Computed values

formula & space group & method & result \\
\hline
Sc6MoAs2 & P-62m & r²SCAN & interband ε2 (0.5 eV) 46; interband ε2 (0.75 eV) 35; interband ε2 (1 eV) 22; interband ε2 (1.25 eV) 25; interband ε2 (1.5 eV) 25; interband ε2 (2 eV) 21 \\
Zr3Au2Al4 & C2/m & r²SCAN & reflectance (450 nm) 45 %; reflectance (550 nm) 49 %; reflectance (633 nm) 52 %; reflectance (650 nm) 53 % \\
Ti2S & Pnma & r²SCAN & plasma frequency 2.73 eV; rms Fermi velocity 2.40 ×10⁵ m/s; resistivity times mean free path 17.6 ×10⁻¹⁶ Ω m²; lowest plasma frequency 2.45 eV; highest plasma frequency 2.95 eV; resistivity times mean free path along best axis 15.9 ×10⁻¹⁶ Ω m² \\
Zr6SnSb & Amm2 & r²SCAN & interband ε2 (3 eV) 14; interband ε2 (5 eV) 10 \\